Calculated properties

At the DFT-r2SCAN level, tetragonal Ag1 Ba1 Si3 (No. 107) shows a NN Si–Si separation of 2.56 Å, a minimum silver–silicon bond distance d_min of 2.59 Å and a minimum barium–silicon bond distance d_min of 3.38 Å.

At the DFT-r2SCAN level, KAmW2O8 (C2/m) shows a minimum tungsten–oxygen bond distance d_min of 1.77 Å, a minimum americium–oxygen bond distance d_min of 2.41 Å and a minimum potassium–oxygen bond distance d_min of 2.56 Å.

According to DFT-r2SCAN, trigonal Ba3 O9 Sn2 Y1 (No. 164) has a minimum tin–oxygen bond distance d_min of 2.03 Å, a minimum yttrium–oxygen bond distance d_min of 2.21 Å and a minimum barium–oxygen bond distance d_min of 2.96 Å.

At the DFT-r2SCAN level, Nb3Ir (Pm-3n) shows a NN Nb–Nb separation of 2.57 Å and a minimum niobium–iridium bond distance d_min of 2.88 Å.

According to r2SCAN+rVV10, triclinic C13H15N3O2S (No. 2) has a minimum hydrogen–nitrogen bond distance d_min of 1.02 Å, a minimum carbon–hydrogen bond distance d_min of 1.08 Å, a minimum carbon–nitrogen bond distance d_min of 1.32 Å, a NN C–C separation of 1.39 Å and a minimum oxygen–sulfur bond distance d_min of 1.43 Å.

At the r2SCAN+rVV10 level, monoclinic Hf4 S8 Sr1 (No. 12) shows a minimum hafnium–sulfur bond distance d_min of 2.52 Å and a minimum strontium–sulfur bond distance d_min of 2.96 Å.

According to DFT-r2SCAN, Rh4PtZn2Ga (P4/mmm) has a minimum rhodium–gallium bond distance d_min of 2.56 Å, a minimum rhodium–zinc bond distance d_min of 2.56 Å and a minimum rhodium–platinum bond distance d_min of 2.68 Å.

At the DFT-r2SCAN level, hexagonal Au1 Sb2 Sc6 (No. 189) shows a minimum scandium–gold bond distance d_min of 2.76 Å and a minimum scandium–antimony bond distance d_min of 2.97 Å.

At the DFT-r2SCAN level, CrMnFe (P-3m1) shows a NN Fe–Fe separation of 2.47 Å and a minimum chromium–manganese bond distance d_min of 2.51 Å.

According to DFT-r2SCAN, hexagonal In3 Ni1 Ru2 Sc3 (No. 189) has a minimum nickel–indium bond distance d_min of 2.60 Å, a minimum ruthenium–indium bond distance d_min of 2.79 Å and a minimum scandium–ruthenium bond distance d_min of 2.84 Å.

At the DFT-r2SCAN level, Sr2AgAu3Zn4 (P-4m2) shows a minimum gold–zinc bond distance d_min of 2.56 Å, a minimum silver–zinc bond distance d_min of 2.61 Å and a minimum strontium–gold bond distance d_min of 3.43 Å.

At the DFT-r2SCAN level, trigonal ordered Ba0.5Sr0.5PdGa (No. 164) shows a minimum palladium–gallium bond distance d_min of 2.53 Å, a minimum strontium–palladium bond distance d_min of 3.36 Å and a minimum barium–gallium bond distance d_min of 3.52 Å.

At the DFT-r2SCAN level, trigonal F6 Ga1 Si1 Tl1 (No. 156) shows a minimum silicon–fluorine bond distance d_min of 1.69 Å, a minimum gallium–fluorine bond distance d_min of 2.54 Å and a minimum thallium–fluorine bond distance d_min of 2.86 Å.

According to DFT-r2SCAN, tetragonal Fe1 Ir2 Rh1 (No. 139) has a minimum iron–iridium bond distance d_min of 2.68 Å and a minimum rhodium–iridium bond distance d_min of 2.68 Å.

At the DFT-r2SCAN level, monoclinic Hf1 Pd8 Sn2 (No. 12) shows a minimum palladium–tin bond distance d_min of 2.64 Å, a minimum hafnium–palladium bond distance d_min of 2.76 Å and a NN Pd–Pd separation of 2.76 Å.

At the r2SCAN+rVV10 level, triclinic C9H12O8Zn (No. 2) shows a minimum hydrogen–oxygen bond distance d_min of 0.98 Å, a minimum hydrogen–carbon bond distance d_min of 1.08 Å, a minimum carbon–oxygen bond distance d_min of 1.26 Å, a NN C–C separation of 1.39 Å and a minimum zinc–oxygen bond distance d_min of 1.95 Å.

At the DFT-r2SCAN level, hexagonal In3 Mg3 Ni1 Pd2 (No. 189) shows a minimum nickel–indium bond distance d_min of 2.62 Å, a minimum palladium–indium bond distance d_min of 2.79 Å and a minimum magnesium–palladium bond distance d_min of 2.85 Å.

According to r2SCAN+rVV10, triclinic P15 Tl1 (No. 2) has a NN P–P separation of 2.15 Å and a minimum thallium–phosphorus bond distance d_min of 3.23 Å.

According to DFT-r2SCAN, Lu3Ni2Ge3 (Cmcm) has a minimum nickel–germanium bond distance d_min of 2.37 Å, a minimum lutetium–germanium bond distance d_min of 2.90 Å and a minimum lutetium–nickel bond distance d_min of 2.90 Å.

At the r2SCAN+rVV10 level, monoclinic C6H5O3N (No. 4) shows a minimum hydrogen–nitrogen bond distance d_min of 1.04 Å, a minimum hydrogen–oxygen bond distance d_min of 1.04 Å, a minimum carbon–hydrogen bond distance d_min of 1.08 Å, a minimum carbon–oxygen bond distance d_min of 1.24 Å and a minimum carbon–nitrogen bond distance d_min of 1.33 Å.

At the r2SCAN+rVV10 level, orthorhombic Mg1 Rb1 Te3 Y1 (No. 63) shows a minimum magnesium–tellurium bond distance d_min of 2.75 Å, a minimum yttrium–tellurium bond distance d_min of 3.11 Å and a minimum rubidium–tellurium bond distance d_min of 3.65 Å.

According to r2SCAN+rVV10, triclinic C5H6AgClN2O4 (No. 2) has a minimum nitrogen–hydrogen bond distance d_min of 1.02 Å, a minimum carbon–hydrogen bond distance d_min of 1.08 Å, a minimum carbon–nitrogen bond distance d_min of 1.35 Å, a minimum oxygen–chlorine bond distance d_min of 1.45 Å and a minimum silver–nitrogen bond distance d_min of 2.13 Å.

According to r2SCAN+rVV10, triclinic C16H15N3O2S (No. 2) has a minimum carbon–hydrogen bond distance d_min of 1.08 Å, a NN N–N separation of 1.30 Å, a minimum carbon–nitrogen bond distance d_min of 1.34 Å, a NN C–C separation of 1.38 Å and a minimum oxygen–sulfur bond distance d_min of 1.44 Å.

According to r2SCAN+U, trigonal Np1 O8 P2 Rb3 (No. 164) has a minimum phosphorus–oxygen bond distance d_min of 1.51 Å, a minimum neptunium–oxygen bond distance d_min of 2.37 Å and a minimum rubidium–oxygen bond distance d_min of 2.70 Å.